* BaEu4Li (P4/mmm): r2SCAN density of states N(E) averaged over approximately E_F ± 0.2 eV 1.325 states/eV per atom, degree of spin polarisation around E_F 50.56 %, Voigt–Reuss–Hill shear modulus 7.62 GPa, polycrystalline Young's modulus (Hill) 18.99 GPa, elastic modulus C11 23.81 GPa, elastic modulus C12 2.31 GPa